First-principles data

crystal; space group; system; functional; remark; result
gas-phase dissociative ionization e⁻ + SiH2(tBu) → SiH(tBu) + H⁺ + 2 e⁻; -; -; CCSD(T)//ωB97X-D3(BJ); not checked against measurements; reaction threshold energy from thermochemistry at 0 K 16.50 eV
hafnon (hafnium orthosilicate); -; V_Hf defect, charge +2, spin 1, about C2 symmetry, nucleus: O with 1 Si at 1.63 Å and 2 Hf at 2.12 to 2.33 Å, 2.65 Å from the atom with the most spin, mean of 2 alike; r²SCAN on HSE06 geometries; the state is in doubt; "C_Q(¹⁷O) 2.69 MHz; site spin magnetisation (Voronoi-cell integration) 0.058 electrons"
theta-copper dialuminide; -; Rh_Cu defect; GGA-PBEsol; not checked against measurements; "ΔE_f at a hydrostatic volume change ΔV/V_0 = -1.5% 32 meV; ΔE_f at a hydrostatic volume change ΔV/V_0 = +1.5% -28 meV; strain-induced change in formation energy, (001) biaxial strain of -2% 45 meV; strain-induced change in formation energy, (001) biaxial strain of +2% -42 meV; formation energy change ΔE_form (uniaxial stress ∥ [100], -1% strain) 7 meV; formation energy change ΔE_form (uniaxial stress ∥ [100], +1% strain) -8 meV"
a single Co adatom on Ru(0001) with Co in a quarter of its top layer; -; -; transition-state theory on r²SCAN+rVV10 with PBEsol's prefactor; "not checked against measurements; the added element's arrangement is assumed"; "hopping rate per path in the easiest direction at 25 °C 3.9e+07 s⁻¹; hopping rate per path in the easiest direction at 100 °C 3.8e+08 s⁻¹; hopping rate per path in the easiest direction at 250 °C 5e+09 s⁻¹; hopping rate per path in the easiest direction at 400 °C 2.1e+10 s⁻¹"
Si-N cleavage reaction in the SiN_x wet etch by aqueous HF (model cluster Si(NH2)2F-NHSiH3); -; 3 further explicit waters, etchant at 1 mol/L, associative path; r²SCAN-D4/SMD//B3LYP-D4; "this method missed its lab check; probably overstates the barrier, as another protonated group would leave first; another path, with a much lower barrier, may be taken instead; ωB97M-V's Si-N barriers are far below those from measured etch rates"; "ΔG‡ at 25 °C (maximum rise in G from the reactants or any prior minimum) 53.4 kJ mol⁻¹; common logarithm of the transition-state theory (TST) rate per bond per second in 1 molar etchant at 25 °C 3.4"
grain boundary diffusion of Pt along the Σ5 (310)[001] symmetric tilt grain boundary in fcc Cu; -; -; RPBE; the same calculation in r2SCAN missed its lab check; "relative energy of substitutional Pt, referenced to the most stable Pt state there 0.00 eV; E(Pt_Cu + V_Cu pair) − E(most stable Pt state there) 0.58 eV; relative energy of the Pt interstitial or interstitialcy, referenced to the most stable Pt state there 0.29 eV"
zinc-blende SiC (3C, F-43m) with 6.25% Bi substitution on the Si sublattice (3.0×10²¹ dopants/cm³); -; periodic array of neutral dopants, at the undoped r2SCAN lattice, no spin-orbit coupling; HSE06 on r²SCAN geometries; this method missed its lab check; "Fermi level with the valence band maximum set to zero 3.137 eV; optical (conductivity) effective mass of electrons 0.405 m0; Drude plasma frequency 3.21 eV"
the aqueous cleavage of the Ge-O bond of Ge(OH)3-OGe(OH)3 (a cluster model of GeO2) by HCl; -; 3 further explicit waters, etchant at 1 mol/L, its parts already together, associative path; r²SCAN-D4/SMD//B3LYP-D4; "this method missed its lab check; in ωB97M-V/SMD it lies below a neighboring minimum, so is no barrier from that side"; "Gibbs energy of activation Δ‡G for TS1 measured from the isolated reactants (formation of the Ge-Cl bond, 25 °C) 16.6 kJ mol⁻¹; Gibbs energy ΔG of transition state 2 (transfer of hydrogen) relative to the infinitely separated reactants at 25 °C 6.3 kJ mol⁻¹"
amorphous In-Ga-O with In:Ga = 1:5; -; O atom (bonded to 1 In and 2 Ga at 1.87 to 2.11 Å) (the higher in coupling of 2 such), defect-free, quenched sample 1; LAK on r²SCAN geometries; "such values missed their lab check; a learned potential made the glass"; ¹⁷O quadrupole coupling constant (C_Q) 4.94 MHz
amorphous In-Ga-Zn oxide (In:Ga:Zn = 2:1:1); -; O atom (bonded to 2 Ga and 1 Zn at 1.79 to 2.00 Å), defect-free, quenched sample 7; r²SCAN; "such values missed their lab check; a learned potential made the glass"; "¹⁷O quadrupole coupling constant (C_Q) 3.70 MHz; quadrupole asymmetry parameter η 0.88"
alpha-aluminum trifluoride; R-3c; Cr_Al defect; r²SCAN with HSE06 band edges; "the carriers may be the host's own; a charge may not be stable; a further charge may be stable; this method missed its lab check"; highest thermodynamically stable charge state 2 e
the gas-phase dissociative electron attachment e⁻ + EtCpH → C7H9⁻ (SMILES C[CH]C1=CC=CC1) + H; -; parent molecule: 1-ethylcyclopentadiene; B2GP-PLYP-D3(BJ)//ωB97X-D3(BJ); not checked against measurements; reaction threshold energy from thermochemistry at 0 K 2.78 eV
isolated neutral Ag–In atom pair; -; lowest electronic state found, relative to the separate atoms; scalar-relativistic r²SCAN; not checked against measurements; interatomic potential at 2.4 Å -1.681 eV
tetragonal (P42/nmc) HfO2 doped with W on 6.25% of the cation sites and charge-compensating vacancies on 3.12% of the cation sites; -; stress-free, one quasi-random Hf29W2O64 cell; r²SCAN+rVV10; the tetragonal cell is distorted, and is tetragonal only on average; "effective coordination of W atoms 5.0; average bond length of W 1.870 Å; effective coordination of Hf atoms 6.5; average bond length of Hf 2.123 Å; effective coordination of O atoms 3.0; average bond length of O 2.095 Å"
amorphous HfO2 surface with an OH density of 6.7 nm⁻²; -; reaction OH* + BuPO3H2 → O2P(OH)Bu* + H2O (BuPO3H2 = butylphosphonic acid), 1.19 nm² cell; optB88-vdW//r²SCAN+rVV10; "r2SCAN+rVV10 missed its lab check on barriers; a higher saddle may lie on the way; a lower path may exist; one patch of a glass that a learned potential made"; "activation barrier relative to the adsorbed state 0.13 eV; transition-state level, with the zero of energy at the separated reactants -2.03 eV; maximum barrier from a local minimum on the reaction path 0.23 eV"
AlMe2Cl adsorbed on GaN(0001), with OH on three in four of the top Ga atoms and H2O on the rest; -; coverage 0.95 per nm², intact; r²SCAN+rVV10; "not checked against measurements; the slab has an unscreened polarization field; counts from the monomer, though the vapour can be largely dimers; the surface is metastable, as it has a lower form"; energy of adsorption, negative when adsorption is favorable -1.75 eV
gaseous Hf(EtCp)⁺; -; singlet, cation of: (ethylcyclopentadienyl)hafnium; ωB97X-D3(BJ); a ground state's spin is unsure; "shortest Hf–C bond length (central atom to ligand) 2.395 Å; maximum Hf–C distance (central atom to ligand) 2.447 Å"
bare Ru(0001) versus methylated amorphous SiO2 (a model of SiOCH), with 2.8 Si-CH3 and 1.4 OH per nm²; -; "initial uptake of bis(ethylcyclopentadienyl)ruthenium after the inhibitor 1-hexyne (100 Pa; a layer with a one-molecule gap in each cell wherever it stays), precursor at 10 Pa"; transition-state theory on rev-vdW-DF2//r²SCAN+rVV10 (no better than guessing on published processes); "this method missed its lab check on sticking probabilities; first steps on ideal surfaces, not a film's selectivity; one patch of a glass that a learned potential made; the limits are for a further step that takes 1 s or no time; the slab may have a lower form; this approach missed its lab check on selectivity; uptake on Ru(0001) is rough; uptake on SiOCH may be too high"; "lower bound on log10(r_uptake on Ru(0001) / r_uptake on SiOCH) at 150 °C -11.7; upper limit of log10 of the uptake rate on Ru(0001) over that on SiOCH at 150 °C -8.8"
amorphous In-Ga-O with In:Ga = 1:2; -; "In atom (with a share of the trapped electrons; neighbours O at 2.08, 2.13 and 2.26 Å; nearest metal Ga at 2.59 Å; 3.59 Å from the defect) at interstitial H (charge -1; as a hydroxyl; nearest metals In at 2.6 Å, In at 2.7 Å, Ga at 2.9 Å, Ga at 3.0 Å and Ga at 3.2 Å)"; LAK ΔSCF on r²SCAN geometries; "not checked against measurements; a learned potential made the glass; metals trap two of the electrons, and in HSE06 such forms are almost never as stable as charge +1; includes a lasting rearrangement of the glass; without the cell's charged background, about 0.2 eV higher per unit of positive charge"; ΔBE(In 3d) relative to the In mean in the defect-free film -0.76 eV
C2H4 on Ir(111) bearing a (2×2) quarter layer of O at fcc sites; -; coverage 0.98 per nm², intact; r²SCAN+rVV10; not checked against measurements; energy of adsorption, negative when adsorption is favorable -1.42 eV
reaction Ti(N(CH3)2)2(NH2)* → Ti(HN(CH3)2)(N(CH3)2)(NH)* on N/Ti-terminated TiN(100); -; -; r²SCAN+rVV10//rev-vdW-DF2; the same calculation in rev-vdW-DF2 missed its lab check; forward barrier E_a,fwd, referenced to the adsorbed reactant 1.43 eV
MgO; Fm-3m; Cr on Mg's site; r²SCAN with HSE06 band edges; "less sure for a partly filled d or f shell; a charge may not be stable; an unsure finite-size correction; the carriers may be the host's own; the host's gap may be too narrow; this method missed its lab check"; "triple donor level (3+/2+) above E_v 0.03 eV; triple donor level (3+/2+) below E_c 6.51 eV"
amorphous In-Ga-Zn oxide (In:Ga:Zn = 2:2:1); -; O atom (bonded to 2 In, 1 Ga and 1 Zn at 1.91 to 2.37 Å), defect-free, quenched sample 2; LAK on r²SCAN geometries; "such values missed their lab check; a learned potential made the glass"; ¹⁷O quadrupole coupling constant (C_Q) 2.61 MHz
beta-Ga2O3; C2/m; Li on Ga's site next to N on O's site, in its lowest form at each charge; DD-r²SCAN; "the supercell may bias an open shell's anisotropy; not checked against measurements"; "dΔE_f/dε for (001) in-plane biaxial strain (positive in tension), q = +2, ε_F = 0 at the VBM -127 meV/%; rate of change of formation energy with axial tensile strain, stress applied along [100] only, charge +2, electron chemical potential at the valence band maximum -68 meV/%"
2H-tungsten(IV) selenide; -; Co_i defect; G0W0 from r²SCAN + r²SCAN+rVV10 relaxation energies; "a lower state may be missing; less sure for a partly filled d or f shell; a charge may not be stable; a doubtful quasiparticle; not converged with the cell's size; not checked against measurements"; acceptor level (0/−) above E_v 0.93 eV
gas-phase TiO(OH)2 fragmentation yielding TiO(OH) and OH; -; -; PBE0-D3(BJ)//ωB97X-D3(BJ); not checked against measurements; bond dissociation energy at 0 K 5.14 eV
amorphous SiO2 surface with an OH density of 4.1 nm⁻²; -; "reaction O-H* + HfCp(NMe2)3 → O-Hf(C5H5)(NMe2)2* + HNMe2 (HfCp(NMe2)3 = (cyclopentadienyl)tris(dimethylamido)hafnium) at a full inhibitor layer of 1,2,4-triazole (bound by triazole + OH* → C2H2N3* + H2O; 3.4 per nm²), less one molecule per cell,, 1.45 nm² cell"; r²SCAN+rVV10; "not checked against measurements; one patch of a glass that a learned potential made; the slab has a lower form"; "energy change of reaction from isolated reactants to adsorbed products -1.71 eV; overall energy change of reaction from isolated reactants to isolated products -0.84 eV"
a-SiC:H (42 at.% H, Si40C44H60); -; reaction Si-C + H2 → Si-H + H-C of one molecule with one Si-C bond, at one 1.94 Å bond picked for a low transition state, with the attacked Si bonded to 3 C and 1 Si, and the leaving C to 1 H and 3 Si at angles of 105°, 111° and 112° to the bond; r²SCAN on r²SCAN+rVV10 geometries; "the same calculation in r2SCAN+rVV10 missed its lab check on reaction energies; the glass is a bond-switching model"; energy of the product minus that of the free molecule plus the empty glass -0.09 eV
InGaZnO4 (amorphous); -; "O atom (bonded to 2 In and 1 Ga; to 2 In, 1 Ga and 1 Zn without the defect; 3.55 Å from the defect) at an O vacancy holding one H (charge -1; as H on metal; the missing O was bonded to 2 In and 1 Zn; nearest metals In at 1.9 Å, Zn at 2.2 Å, In at 2.2 Å, Ga at 3.3 Å and Ga at 3.6 Å)"; r²SCAN; "not checked against measurements; a learned potential made the glass; it may ionize in a larger cell; metals trap two of the electrons, and in HSE06 such forms are almost never as stable as charge +1; includes a lasting rearrangement of the glass; without the cell's charged background, about 0.2 eV higher per unit of positive charge; with the core hole its sign may differ"; "initial-state ΔBE(O 1s) vs. the O mean in the defect-free film 0.03 eV; initial-state O 1s core-level binding energy shift relative to the same atom in the defect-free structure 0.06 eV"
amorphous Ga-Zn-O with Ga:Zn = 1:2; -; "Ga atom (neighbours O at 1.80, 1.85, 1.85 and 1.87 Å; nearest metal Ga at 2.93 Å; 3.14 Å from the defect) at interstitial H (charge +1; as a hydroxyl; nearest metals Zn at 2.3 Å, Ga at 2.4 Å, Ga at 2.8 Å, Zn at 3.0 Å and Zn at 3.1 Å)"; r²SCAN; "not checked against measurements; a learned potential made the glass; includes a lasting rearrangement of the glass; without the cell's charged background, about 0.2 eV higher per unit of positive charge; with the core hole its sign may differ"; "initial-state ΔBE(Ga 1s) vs. the Ga mean in the defect-free film -0.06 eV; initial-state Ga 1s core-level binding energy shift relative to the same atom in the defect-free structure 0.41 eV"
single Ir adatom at a close-packed step of fcc Co(100); -; -; r²SCAN+rVV10; "this method missed its lab check on barriers; the adatom is metastable, as it's lower once it enters or rearranges the surface"; "upper-terrace surface diffusion activation energy, hop mechanism 1.074 eV; E_d for hopping along the lower side of the step edge 0.499 eV; step-descent barrier by hopping, from the upper step edge 1.479 eV; Ehrlich-Schwoebel (ES) barrier, hopping mechanism, as descent saddle minus terrace saddle 0.370 eV; activation energy for step descent via the exchange mechanism, starting at the upper edge 0.721 eV; excess energy of the exchange-descent transition state over the terrace-diffusion transition state -0.388 eV"
scandium-doped Hf0.5Zr0.5O2 in the polar Pca2_1 phase, Sc on 6.25% of cation sites with compensating V_O on 1.56% of O sites; -; clamped to the polar phase's (001) plane at -1% biaxial strain, in its own lowest orientation, one quasi-random Hf15Zr15Sc2O63 cell; HSE06 on r²SCAN+rVV10 geometries; not checked against measurements; theoretical energy band gap (counting any defect levels) 5.0 eV